Neutral Vac_O in YTa3O9 in Pmc2_1 (O-rich) was studied in r2SCAN meta-GGA, where its formation enthalpy equals 6.36 eV.